DFT results

DFT-HSE06 gives a (010) thin film of MgCdZnTe3 (roughly 9 angstroms thick, using the ordered phase's crystallographic axes) a calculated Eg^dir of 2.816 eV. PBEsol+D3 predicts that Zn substituting for Cd in MgCdHg2S4 (I-42m) (1 in 8) has a calculated max. energy gap near EF of 0.841 eV and a calculated electronic gap between occupied and empty levels of 0.841 eV. SevenNet-l3i5 (machine-learned potential) predicts that a Bi_Te center (site 1 of 2) in TiTe2 (P6_3mc) (sublattice concentration 1/16) (remark: doubtful: it includes the strain energy of another functional's geometry) has a substitutional energy of 1.46 eV. optB86b-vdW predicts that a V_Hf^0 center (next to 3 C and 1 N) in Hf2CN (R3m) (28 atoms/cell) has a D(E) averaged from about 0.4 eV below to about 0.4 eV above EF of 0.243 states/eV per atom.